Formula & Symmetry & Method & Result \\
\hline
LiBaBi & P6$_{3}$/mmc & HSE06 & calculated minimum direct band gap 1.14 eV \\
CsSnBSe$_{3}$ & P-1 & r²SCAN & calculated minimum direct band gap 2.28 eV \\
Ca$_{3}$La$_{2}$Bi$_{4}$ & P-3m1 & r²SCAN & E$_{f}$ -1.02 eV atom⁻¹ \\
Pd2Tl & Pnma & r²SCAN & calculated density 13.30 g/cm^3; formation energy with respect to competing phases 19 meV per atom; E$_{coh}$ per atom 3.67 eV atom⁻¹; D(E$_{F}$) 0.42 per eV per atom \\
SrCu2(BO3)2 & I-42m & r²SCAN & E$_{f}$ -2.10 eV atom⁻¹ \\
Sr$_{3}$Mn$_{2}$As$_{3}$H & P-62m & r²SCAN & volume 25.1 Å³/atom \\
Tl$_{2}$Ni(PO$_{4}$)(OH) & P2$_{1}$ & r²SCAN & E$_{f}$ -1.51 eV atom⁻¹ \\
LaThOF$_{5}$ & P-6m2 & r²SCAN & volume 13.3 Å³/atom \\